DFT results

Formula  Space group  Case  Functional  Result  expt.
orthorhombic PdS2  Pbca  on the r2SCAN+rVV10 structure  PBEsol-1/2  computed direct gap Eg^dir 0.95 eV  -
α-SnO  P4/nmm  -  PBE+D3  heat of formation -1.3 eV atom⁻¹  formation enthalpy -286 kJ/mol (tetragonal)